Simulation summary

With r²SCAN, we obtain for monoclinic SrPt2S4 [P2_1/m] a hole effective mass m_h* at 4° to the [101] axis of 1.0 m0, a hole effective mass along [010] of 1.2 m0 and a hole effective mass m_h* at 3° to the [10−1] axis of 1.9 m0.
With r²SCAN+rVV10, we obtain for hexagonal BaCaS2 [P6_3/mmc] a hole eff. mass (ab plane) of 1.2 m0 and an effective mass of holes in the c direction of 0.30 m0.
With r²SCAN+U, we obtain for triclinic Mg2ScWO6 [P1] a hole effective mass m_h* at 10° to the [11−1] axis of 3.9 m0 and a hole effective mass m_h* at 25° to the [1−1−1] axis of 9.1 m0.
With r²SCAN+rVV10, we obtain for monoclinic TlLaGeS4 [P2_1/m] a hole effective mass along [010] of 0.33 m0, a m*_h,a of 3.2 m0 and an effective mass of holes along c* of 20 m0.
Calculations on rhombohedral KLiHg2Br6 [R-3] with r²SCAN+rVV10 yield a hole eff. mass (ab plane) of 1.2 m0 and an effective mass of holes in the c direction of 24 m0.
Calculations on monoclinic KPb2UBr8 [P2/m] with r²SCAN+U yield a hole effective mass m_h* at 18° to the [101] axis of 22 m0.
With r²SCAN, we obtain for hexagonal MgCuP [P6_3mc] a hole eff. mass (ab plane) of 0.41 m0 and an effective mass of holes in the c direction of 1.0 m0.
With r²SCAN+rVV10, we obtain for Cs2PuBr5Cl [I4mm] a hole eff. mass (ab plane) of 4.9 m0 and an effective mass of holes in the c direction of 2.8 m0.
With r²SCAN, we obtain for monoclinic LaBS3 [C2/m] a hole effective mass m_h* at 16° to the [10−1] axis of 0.39 m0, a hole effective mass along [010] of 1.9 m0 and a hole effective mass m_h* at 26° to the [101] axis of 7.1 m0.
Calculations on orthorhombic Li5CrBr4Cl4 [Cmmm] with r²SCAN+U yield a m*_h,a of 0.85 m0 and an effective mass of holes in the c direction of 0.89 m0.
With r²SCAN+U+rVV10, we obtain for monoclinic KLiMnBr4 [P2_1/m] a hole effective mass along [010] of 0.61 m0 and a m*_h,a of 9.2 m0.
Calculations on Cs2SnIBrCl2 [I4mm] with r²SCAN+rVV10 yield a hole eff. mass (ab plane) of 0.17 m0.
Calculations on monoclinic ZnVCl4 [P2/m] with r²SCAN+U+rVV10 yield a hole mass 3° off the a-axis of 5.6 m0, a hole effective mass along [010] of 9.2 m0 and a hole effective mass at 3° from the c* axis of 40 m0.
Calculations on hexagonal PbAs2O6 [P6_3/mcm] with r²SCAN yield a hole eff. mass (ab plane) of 0.99 m0 and an effective mass of holes in the c direction of 0.44 m0.
Calculations on Rb2NaP [P63/mmc] with r²SCAN+rVV10 yield a hole eff. mass (ab plane) of 3.6 m0 and an effective mass of holes in the c direction of 2.9 m0.
With r²SCAN+rVV10, we obtain for trigonal PbYInCl6 [P-31c] a hole eff. mass (ab plane) of 1.7 m0 and an effective mass of holes in the c direction of 48 m0.
With r²SCAN+rVV10, we obtain for orthorhombic BaErCuTe2Se [Cmcm] a m*_h,a of 0.28 m0, a hole effective mass along [010] of 0.71 m0 and an effective mass of holes in the c direction of 1.3 m0.
With r²SCAN, we obtain for monoclinic LaYO2(O2) [Cm] a hole effective mass along [010] of 1.4 m0, a hole effective mass at 13° from the normal to the bc plane of 3.0 m0 and a m* of holes at 13° from the c-axis of 6.4 m0.
Calculations on monoclinic CsGeSbTe3 [P2_1/m] with r²SCAN+rVV10 yield a hole effective mass along [010] of 0.23 m0, an effective mass of holes in the c direction of 0.62 m0 and a hole effective mass perpendicular to the bc plane of 11 m0.
Calculations on TaBr5 [C2/m] with r²SCAN+rVV10 yield a hole mass 2° off the a-axis of 2.8 m0, a hole effective mass at 2° from the c* axis of 4.9 m0 and a hole effective mass along [010] of 5.9 m0.
With r²SCAN+rVV10, we obtain for KLaSiS4 [P21] a hole effective mass along [010] of 0.31 m0 and a m*_h,a of 13 m0.
With r²SCAN, we obtain for trigonal MgSnTeO6 [P321] an effective mass of holes in the c direction of 3.1 m0.
With r²SCAN+U, we obtain for ErMnO3 [P63cm] a hole eff. mass (ab plane) of 4.5 m0 and an effective mass of holes in the c direction of 20 m0.
Calculations on triclinic C10H18O4Sn2 [P-1] with r²SCAN+rVV10 yield a hole effective mass m_h* at 28° to the [111] axis of 2.2 m0, a hole effective mass m_h* at 14° to the [01−1] axis of 3.2 m0 and a hole effective mass m_h* at 16° to the [1−1−1] axis of 40 m0.
With r²SCAN, we obtain for tetragonal Cu3PSe4 [I-42m] a hole eff. mass (ab plane) of 0.60 m0 and an effective mass of holes in the c direction of 0.46 m0.
Calculations on rhombohedral Cs2Na2ZnAs2 [R-3m] with r²SCAN+rVV10 yield a hole eff. mass (ab plane) of 2.7 m0 and an effective mass of holes in the c direction of 1.6 m0.
With r²SCAN+rVV10, we obtain for monoclinic Cs4CuAgP2 [C2/m] a hole effective mass along [010] of 0.90 m0, an effective mass of holes in the c direction of 1.4 m0 and a m*_h,a of 4.6 m0.
With r²SCAN, we obtain for Cs2CO3 [Pnma] a hole effective mass along [010] of 7.3 m0 and an effective mass of holes in the c direction of 16 m0.
With r²SCAN+rVV10, we obtain for orthorhombic ScSbTe3 [Pnma] a hole effective mass along [010] of 0.68 m0, a m*_h,a of 0.73 m0 and an effective mass of holes in the c direction of 1.0 m0.
With r²SCAN, we obtain for NaSc(CN2)2 [Pbcn] an effective mass of holes in the c direction of 1.7 m0, a m*_h,a of 1.7 m0 and a hole effective mass along [010] of 1.9 m0.
Calculations on monoclinic C6H7NO2S [Pc] with r²SCAN+rVV10 yield a hole effective mass along [010] of 0.98 m0 and a m*_h,a of 6.6 m0.
With r²SCAN, we obtain for YAB (YAl3(BO3)4) [R32] a hole eff. mass (ab plane) of 32 m0.